Ba2AgSb (Fm-3m), substitutional selenium impurity at the antimony site, 1 out of 8 | DFT-PBE (remark: doubtful: it includes the strain energy of another functional's geometry) | substitution energy E_sub: -0.79 eV
ZrTiN2 (110) (P4/mmm), 8.9 Å slab | rVV10 | density of electronic states g(E) within roughly 0.2 eV on either side of the Fermi level: 0.530 states/eV per atom
In2GaAlP4 (Cm) | GLLB-SC | theoretical band gap: 1.87 eV [experiment: Al0.25Ga0.25In0.5P (alloy, F-43m): band gap 2.25 eV (disordered alloy, at direct-indirect crossover composition)]
Ga3P2Sb (I-4m2), neutral phosphorus monovacancy, 30-atom supercell, elemental reference states | PET-OMat-S (machine-learned potential) | defect formation enthalpy ΔH_f: 2.91 eV
WSiGe (010) (Pmmn), 16.1 Å slab | PET-MAD-S 1.6 (machine-learned potential) | E_surf: 1.65 J m-2
LiHf2Rh4In (R-3m), neutral hafnium antisite on the lithium site, supercell of 32 atoms | RPBE (remark: doubtful) | density of electronic states g(E) within roughly 0.4 eV on either side of the Fermi level: 0.429 states/eV per atom
R8 Si (R-3), (10-10) surface, 6.1 Å film, hydrogen-capped | hybrid DFT (HSE06) | theoretical minimum vertical band gap: 2.253 eV [experiment: bulk Si (phase not stated): smallest direct gap 3.4 eV (4.2 K, at the Γ point)]
HfZr2S6 (P-3m1), neutral hafnium monovacancy, 36-atom supercell, elemental reference states | DFT-PBE (remark: doubtful: it includes the strain energy of another functional's geometry) | defect formation enthalpy ΔH_f: 3.36 eV
Sn3Ge7 (Cm), Sb substituting for Sn (next to 2 Ge and 2 Sn), 11.1% Sb | DFT (LDA) | density of electronic states g(E) within roughly 0.4 eV on either side of the Fermi level: 0.115 states/eV per atom
MgAl3 (Cmmm) | DFT-PBEsol | unit-cell parameter a: 5.815 Å | unit cell dimension b: 8.164 Å | c-axis lattice parameter: 2.953 Å
In2AlGaO6 (Cm) | DFT (r2SCAN) (remark: doubtful: it includes the strain energy of another functional's geometry) | ΔE_f: -2.16 eV per atom
Mg2HfTiO6 (P4/mmm) | hybrid DFT (HSE06) | theoretical band gap: 2.54 eV